Calculated properties

Calculations on a vacuum-separated Hf0.5Zr0.5O2 (100) slab containing 6 cation planes and constructed from the non-centrosymmetric orthorhombic structure (space group Pca2_1) (polar axis c, Hf and Zr in alternate planes, 1×2 cell, bare, doped with 1 N for O and 1 F for O per 51 Å² cell, dopants in the middle layers) with one-shot HSE06 on r2SCAN+rVV10 orbitals and geometries (remark: not checked against measurements; the doped film is only metastable; the k-mesh can miss a band edge) yield an ionisation energy at the face with the higher vacuum level before doping of 8.05 eV, a surface ionization energy, face with the lower undoped-film vacuum level of 8.30 eV, an electron affinity of the surface that had the higher vacuum level before doping of 2.96 eV, an electron affinity at the face with the lower vacuum level before doping of 3.21 eV and a calculated Eg (counting any surface states) of 5.1 eV.
Calculations on a vacuum-separated Hf0.5Zr0.5O2 (101) slab containing 6 cation planes and constructed from the tetragonal structure (space group P42/nmc) (indexed on a 3.6 × 3.6 × 5.2 Å cell, Hf and Zr in alternate planes, with 2 H2O taken up on each face, doped with 2 La for Hf and 1 O vacancy per 45 Å² cell, dopants in the outermost cation layer at the face with the higher vacuum level before doping) with one-shot HSE06 on r2SCAN+rVV10 orbitals and geometries (remark: not checked against measurements; includes a lasting rearrangement of the host; sensitive to the arrangement of H; the k-mesh can miss a band edge) yield an ionisation energy at the face with the higher vacuum level before doping of 6.70 eV, a surface ionization energy, face with the lower undoped-film vacuum level of 7.33 eV, an electron affinity of the surface that had the higher vacuum level before doping of 0.93 eV, an electron affinity at the face with the lower vacuum level before doping of 1.55 eV and a calculated Eg (counting any surface states) of 5.8 eV.
Calculations on a free-standing (0001) film of 7 cation layers cut from wurtzite (P63mc) AlN (2×2 cell, with 3 × (OH⁻ added on the positive face and H⁺ added on the negative face), doped with 1 In for Al per 33 Å² cell, dopants in the outermost cation layer at the polarization's negative face) with r2SCAN+rVV10 (remark: not checked against measurements; sensitive to the arrangement of H; the k-mesh can miss a band edge) yield an ionization energy I at the face with positive polarization charge of 5.37 eV, an ionization energy of the negative polar surface of 3.49 eV, a P+ surface electron affinity of 2.87 eV, an electron affinity (negative polarization face) of 0.99 eV and a calculated Eg (counting any surface states) of 2.5 eV.
Calculations on a vacuum-separated ZrO2 (111) slab containing 6 cation planes and constructed from the non-centrosymmetric orthorhombic structure (space group Pca2_1) (polarization along c, 1 OH⁻ added on the face P points toward and 1 H⁺ on the face it points away from, 2 La replacing Zr with 1 O vacancy per 46 Å² cell, dopants in the middle of the film) with one-shot HSE06 on r2SCAN+rVV10 orbitals and geometries (remark: not checked against measurements; the doped film is only metastable; sensitive to the arrangement of H; the k-mesh can miss a band edge) yield an ionization energy I at the face with positive polarization charge of 7.29 eV, an ionization energy of the negative polar surface of 6.55 eV, a P+ surface electron affinity of 2.43 eV, an electron affinity (negative polarization face) of 1.68 eV and a calculated Eg (counting any surface states) of 4.9 eV.
With HSE06 on r2SCAN+rVV10 geometries, we obtain for a free-standing (001) film of 8 cation layers cut from tetragonal (P42/nmc) HfO2 (indexed on a 3.6 × 3.6 × 5.2 Å cell, with 2 × (O replaced by 2 F) on each face per 25 Å² cell) (remark: this method missed its lab check; it may have no barrier to the lower form; only metastable; the k-mesh can miss a band edge) an ionization energy from the bulk VBM averaged over both surfaces of 9.59 eV.
Calculations on free-standing TiO2 in the rutile structure (P42/mnm, (110) slab, thickness = 4 cation layers) (2×1 slab, both faces treated alike, 1 × (2 N substituting 3 O) per face, per 38 Å² cell) with r2SCAN+rVV10 (remark: the same calculation in HSE06 missed its lab check; the k-mesh can miss a band edge) yield an ionization energy from the bulk VBM averaged over both surfaces of 6.56 eV.
Calculations on a self-supporting (101)-cut sheet of tetragonal anatase (I41/amd) TiO2 made up of 6 layers of cations (1 La_Ti and 1 H_i in a bare 2×1 cell of 39 Å², dopants in the first subsurface cation layer) with one-shot HSE06 on r2SCAN+rVV10 orbitals and geometries (remark: not checked against measurements; the k-mesh can miss a band edge) yield an ionization energy of the surface near the dopants of 8.11 eV and an ionisation potential of the surface furthest from the dopants of 8.30 eV.